| Crystal | System | Theory | Remark | Surface stress component parallel to the 5.18 Å lattice vector (positive = tensile) [N/m] | Diagonal component of the surface stress tensor perpendicular to the 5.18 Å lattice vector (tension taken as positive) [N/m] | Absolute value of the shear surface stress τ_xy with x parallel to the 5.18 Å lattice vector [N/m] |
|---|---|---|---|---|---|---|
| freestanding (101)-oriented monoclinic HfO2 (P21/c) thin film with a thickness of 8 cation layers | pristine surface | r2SCAN+rVV10 | not checked against measurements | 1.57 | -0.34 | 0.02 |